| Crystal | Space group | System | Theory | Remark | Substitution energy [eV] |
|---|---|---|---|---|---|
| LaZnC | C2/m | Cu substituting for Zn, 1 in 8 | optB88-vdW | doubtful: it includes the strain energy of another functional's geometry | 0.38 |
| orthorhombic ordered In0.75Ga0.25As | Amm2 | Ge dopant on an In site (site 2 of 4), 1 in 12 | GGA-PBEsol | doubtful | 0.84 |
| monoclinic YSc4In3N8 | Pm | P dopant on a N site (site 5 of 8), 1 in 16 | MACE-MPA-0+D3(BJ) (machine-learned potential) | - | 1.90 |
| tetragonal Sc2ZrGa2 | P4/mbm | Sn dopant on a Ga site, 1 in 12 | GGA-PBEsol | - | -0.09 |
| monoclinic MnFe8Pt3 | P2/m | Pb dopant on a Pt site (next to 11 Fe and 1 Mn), 1 in 6 | MS0 | not the ground state; doubtful: it includes the strain energy of another functional's geometry | 1.99 |
| trigonal Pd2Ag7 | P-31m | Au dopant on an Ag site (next to 10 Ag and 2 Pd), 1 in 21 | AM05 | doubtful: it includes the strain energy of another functional's geometry | -0.15 |
| majindeite (Mg2Mo3O8) | - | Zn dopant on a Mo site, 1 in 6 | HSE | doubtful: a label or description may not fit the structure that was computed | 1.76 |
| MgBe2Te3 | Cc | Au substituting for Be (site 1 of 2), 1 in 12 | PBEsol+D3(BJ) | doubtful: it includes the strain energy of another functional's geometry | 1.50 |
| monoclinic ordered Cd0.125Hg0.875Te | Cm | Sb dopant on a Te site (site 3 of 8), 1 in 24 | MACE-MPA-0+D3(BJ) (machine-learned potential) | - | 0.69 |
| orthorhombic Ca2PtPd3Ga4 | C222 | Zn dopant on a Ga site (site 2 of 3), 1 in 12 | HSE | - | 0.27 |
| stannite-type Cu2HgSnTe4 | - | vanadium dopant on a Sn site, 1 in 4 | MACE-MPA-0 (machine-learned potential) | - | 0.39 |
| tetragonal RuAl2 | I4/mmm | Hf dopant on a Ru site, 1 in 9 | AM05 | doubtful: it includes the strain energy of another functional's geometry | 3.19 |
| hexagonal Ba3FeN3 | P63/m | S dopant on a N site, 1 in 12 | HSE | doubtful: it includes the strain energy of another functional's geometry | -1.14 |
| hexagonal Mo2P3 | P-6m2 | As dopant on a P site (6-fold site), 1 in 21 | r²SCAN | - | 0.93 |
| P2Se | P21/m | S substituting for P (next to 3 P), 1 in 16 | LDA | doubtful: it includes the strain energy of another functional's geometry | 0.55 |
| GeS2 | Fdd2 | Ti substituting for Ge (site 1 of 2), 1 in 12 | GGA-PBEsol | - | -2.07 |
| A15 Ta3Sn | - | Al dopant on a Sn site, 1 in 16 | r2SCAN+SOC | doubtful: it includes the strain energy of another functional's geometry | -0.26 |
| wolframite indium tantalate | P2/c | Nb dopant on a Ta site, 1 in 4 | r2SCAN+D3(BJ) | doubtful: it includes the strain energy of another functional's geometry | 0.74 |
| monoclinic MgCdZn2Se4 | Cm | As dopant on a Se site (next to 1 Cd, 1 Mg and 2 Zn), 1 in 16 | r²SCAN | - | 2.51 |
| orthorhombic BaPbSn2O6 | Pmm2 | K dopant on a Ba site, 1 in 4 | r²SCAN | - | 4.79 |
| orthorhombic SrCa2ZnO4 | Cmcm | Hg dopant on a Zn site, 1 in 4 | optB88-vdW | doubtful: it includes the strain energy of another functional's geometry | 3.30 |
| Fr2Ga3 | Fmmm | In substituting for Ga (5-fold site), 1 in 18 | GGA-PBEsol | - | 0.11 |
| orthorhombic ScIn2AlN4 | Amm2 | Mg dopant on a Sc site, 1 in 4 | MACE-MPA-0 (machine-learned potential) | - | 2.22 |
| Mg3RuZn8 | P3m1 | Cd substituting for Mg (next to 1 Mg, 3 Ru and 12 Zn), 1 in 9 | r²SCAN | - | 0.76 |